At the transition-state theory on r2SCAN+rVV10 (no better than guessing on published processes) level, the initial uptake of RuO4 after the inhibitor 2,2,6,6-tetramethyl-3,5-heptanedione (enol) (100 Pa; a full layer wherever it stays) on bare Cu(111) versus methylated amorphous SiO2 (a model of SiOCH), with 2.8 Si-CH3 and 1.4 OH per nm² (precursor at 10 Pa) (remark: this method missed its lab check on sticking probabilities; first steps on ideal surfaces, not a film's selectivity; one patch of a glass that a learned potential made; the slab may have a lower form; this approach missed its lab check on selectivity; uptake on Cu(111) may be too high; uptake on SiOCH may be too low) shows a log10 of the uptake rate on Cu(111) over that on SiOCH (150 °C) of 13.2, a log10 of the uptake rate on Cu(111) over that on SiOCH (250 °C) of 11.5 and a log10 of the uptake rate on Cu(111) over that on SiOCH (350 °C) of 10.2.